amorphous Al0.59Ti0.25La0.11Sr0.05O1.6 by r²SCAN+rVV10 (remark: a learned potential made the glass) → dens. 3.781 g/cm³, Young's modulus 119 GPa, mean cationic coordination number ⟨CN⟩ 5.14, avg. bond length 2.004 angstrom, formation energy per atom (E_form) -3.32 eV/atom
amorphous AlCaSiOxNy (Al:Ca:Si = 34:34:32, O:N = 69:31) by r²SCAN with HSE06's shift (remark: a learned potential made the glass) → calculated Tauc bandgap Eg 4.90 eV, optical constant n at 633 nm 1.779
amorphous As12Ge37Se51 by r²SCAN with HSE06's shift (remark: a learned potential made the glass; this method failed a lab check: Tauc gap, between like materials) → calculated Tauc bandgap Eg 1.23 eV
amorphous Ge27Sb34Se39 by r²SCAN+rVV10 (remark: a learned potential made the glass) → dens. 5.241 g/cm³, Young's modulus 28.8 GPa, average number of nearest neighbors per atom 2.94, avg. bond length 2.609 angstrom, formation energy per atom (E_form) -0.0580 eV/atom
amorphous Si0.59Y0.41O1.795 by a learned potential → dens. 3.502 g/cm³, total atomic number density 72.13 atoms/nm³, mean cationic coordination number 5.042
amorphous Ti0.53Al0.47O1.765 by DFT (r2SCAN) (remark: a learned potential made the glass) → DC dielectric constant 18.4
amorphous Sb27As20Te53 by r²SCAN with HSE06's shift (remark: a learned potential made the glass) → optical constant n at 1550 nm 4.801
amorphous In0.63Sn0.23Si0.08W0.06O1.745 by r²SCAN+rVV10 (remark: a learned potential made the glass) → dens. 6.444 g/cm³, Young's modulus 103 GPa, mean cationic coordination number ⟨CN⟩ 5.55, avg. bond length 2.086 angstrom, formation energy per atom (E_form) -1.91 eV/atom
amorphous Si0.26Te0.74O2 by r²SCAN+rVV10 (remark: a learned potential made the glass) → dens. 4.842 g/cm³, Young's modulus 48.9 GPa, mean cationic coordination number ⟨CN⟩ 4.07, avg. bond length 1.876 angstrom, formation energy per atom (E_form) -1.56 eV/atom
amorphous Ge0.72Ti0.12Hf0.1Te0.06O2 by r²SCAN+rVV10 (remark: a learned potential made the glass) → dens. 4.414 g/cm³, Young's modulus 58.8 GPa, mean cationic coordination number ⟨CN⟩ 4.37, avg. bond length 1.821 angstrom, formation energy per atom (E_form) -2.06 eV/atom
amorphous Si5W28Zr67 by DFT (r2SCAN) (remark: a learned potential made the glass) → dens. 9.119 g/cm³, average number of nearest neighbors per atom 12.4, avg. bond length 3.094 angstrom, formation energy per atom (E_form) 0.112 eV/atom
amorphous Sn0.7Zr0.3O2 by DFT (r2SCAN) (remark: a learned potential made the glass) → DC dielectric constant 16.8
amorphous Ge41Ti27Nb26Al6 oxide by r²SCAN with HSE06's shift (remark: a learned potential made the glass) → calculated Tauc bandgap Eg 4.52 eV, optical constant n at 633 nm 1.946
amorphous Hf0.65Ta0.2Al0.15O2.025 by r²SCAN with HSE06's shift (remark: a learned potential made the glass) → calculated Tauc bandgap Eg 5.03 eV, optical constant n at 633 nm 2.053
amorphous Hf0.9Nb0.1O2.05 by DFT (r2SCAN) (remark: a learned potential made the glass) → DC dielectric constant 22.2
amorphous Si0.55La0.36Mg0.09O1.73 by DFT (r2SCAN) (remark: a learned potential made the glass) → DC dielectric constant 11.6
amorphous Si0.88La0.12O1.94 by r²SCAN with HSE06's shift (remark: a learned potential made the glass) → optical constant n at 633 nm 1.551
amorphous Y0.94Nb0.06O1.56 by r²SCAN+rVV10 (remark: a learned potential made the glass) → dens. 5.096 g/cm³, Young's modulus 120 GPa, mean cationic coordination number ⟨CN⟩ 6.14, avg. bond length 2.269 angstrom, formation energy per atom (E_form) -3.76 eV/atom
amorphous In0.56Mg0.21Ga0.16Zn0.07O1.36 by DFT (r2SCAN) (remark: a learned potential made the glass) → DC dielectric constant 13.6
amorphous Si78Zr22 oxynitride with 21% N by DFT (r2SCAN) (remark: a learned potential made the glass) → DC dielectric constant 7.79
amorphous Si0.69Zr0.16Al0.15O1.925 by r²SCAN+rVV10 (remark: a learned potential made the glass) → dens. 2.841 g/cm³, Young's modulus 79.5 GPa, mean cationic coordination number ⟨CN⟩ 4.26, avg. bond length 1.733 angstrom, formation energy per atom (E_form) -3.08 eV/atom
amorphous Hf0.55Si0.36Ta0.09O2.045 by DFT (r2SCAN) (remark: a learned potential made the glass) → DC dielectric constant 11.3
amorphous Al46Ta29Si18Hf7 oxide by r²SCAN+rVV10 (remark: a learned potential made the glass) → dens. 5.000 g/cm³, Young's modulus 97.7 GPa, mean cationic coordination number ⟨CN⟩ 4.73, avg. bond length 1.844 angstrom, formation energy per atom (E_form) -3.12 eV/atom
amorphous Ta0.52Zr0.48O2.26 by r²SCAN+rVV10 (remark: a learned potential made the glass) → dens. 6.840 g/cm³, Young's modulus 111 GPa, mean cationic coordination number ⟨CN⟩ 6.14, avg. bond length 2.051 angstrom, formation energy per atom (E_form) -3.31 eV/atom
amorphous As41Ge18Te34.4S6.6 by r²SCAN+D3 (remark: a learned potential made the glass) → formation energy per atom (ΔEf) 0.0659 eV/atom
amorphous Si–C–H (7 at.% Si, 53 at.% C and 40 at.% H, density 1.927 g/cm³) by r²SCAN+rVV10 (remark: a learned potential made the glass) → Young's modulus 112 GPa, average number of nearest neighbors per atom 3.44, avg. bond length 1.590 angstrom, formation energy per atom (E_form) 0.168 eV/atom, scalar pressure 6.0 GPa
amorphous In57Zn26Sn11Hf6 oxide by r²SCAN with HSE06's shift (remark: a learned potential made the glass) → optical constant n at 633 nm 2.101
amorphous Si0.8Zr0.2O2 by r²SCAN with HSE06's shift (remark: a learned potential made the glass) → calculated Tauc bandgap Eg 6.18 eV, optical constant n at 633 nm 1.575
amorphous Hf51Al31Y18 oxide by r²SCAN with HSE06's shift (remark: a learned potential made the glass) → calculated Tauc bandgap Eg 5.69 eV, optical constant n at 633 nm 1.966
amorphous Zn0.6Ge0.2Sn0.2O1.4 by DFT (r2SCAN) (remark: a learned potential made the glass) → DC dielectric constant 12.3
amorphous S43Se21Si36 by r²SCAN with HSE06's shift (remark: a learned potential made the glass) → optical constant n at 1550 nm 1.995
amorphous C-Si (50 at.% Si, balance C, density 2.720 g/cm³) by DFT (r2SCAN) (remark: a learned potential made the glass) → DC dielectric constant 12.9